Computed values

| Formula | Space group | System | Theory | Remark | Highest zone-center phonon [cm⁻¹] |
|---|---|---|---|---|---|
| Bi1 Ru1 Ta1 | F-43m | - | PBEsol | without LO-TO splitting | 213 |
| Se2 V3 | I4/mmm | - | LDA | without LO-TO splitting | 371 |
| Al7 As3 P2 Sb2 | R3m | +3% biaxial strain in the (10-10) plane | r²SCAN | without LO-TO splitting | 424 |
| Nb2 W5 | R-3m | +1% biaxial strain in the (0001) plane | HSE12s | doubtful: differences from other cells or methods may come from unequal k-meshes, smearings or other settings; without LO-TO splitting | 254 |
| Ba1 Mg1 O1 S1 | P63mc | - | r²SCAN | without LO-TO splitting | 649 |
| Sc3Co2Ga | P4/mmm | - | HSE06 | without LO-TO splitting | 264 |
| Ga6 S1 Se5 | P3m1 | +2.4% uniaxial strain along [1-100], other dimensions held | PET-OMAD-S+D3(BJ) (machine-learned potential) | without LO-TO splitting | 320 |
| Fe7Al2 | P-3m1 | +3.6% biaxial strain in the (0001) plane | r²SCAN | without LO-TO splitting | 340 |
| Li1 P1 Ru1 Zr1 | F-43m | - | PBEsol | without LO-TO splitting | 418 |
| Ag1 Cs1 H3 | I4/mmm | - | PET-OMat-S (machine-learned potential) | without LO-TO splitting | 1674 |
| Cu2 Ge1 Pd3 | Cmmm | -3% uniaxial strain along [010], other dimensions held | HSE06 | without LO-TO splitting | 229 |
| InSbS3 | C2/m | -0.5% biaxial strain in the (100) plane | PET-MAD-S 1.6+D3(BJ) (machine-learned potential) | without LO-TO splitting | 327 |